Computed values

With r2SCAN on r2SCAN+rVV10 geometries, we obtain for a C atom (in C5H5Mg; bonded to H, 2 C and Mg; one of 5 alike) of the adsorbed product of the step O-H* + MgCp2 → O-Mg(C5H5)* + CpH on hydroxylated (-111) surface of monoclinic HfO<sub>2</sub> (2.3 terminal OH/nm², 2.3 bridging OH/nm², 2.3 H<sub>2</sub>O/nm²) (coverage 0.76 × 10¹⁴ cm⁻²) (remark: the product may have lower forms) a ground-state partial charge on C from Bader analysis of -0.16 e, an atoms-in-molecules (AIM) charge on C with the core vacancy present and its charge counted of -1.27 e, a core-hole-induced increase in the adsorbate's Bader electron count (overestimates CT) of 0.12 and a range of initial-state C 1s core-level shifts among like atoms (max − min) of 0.33 eV.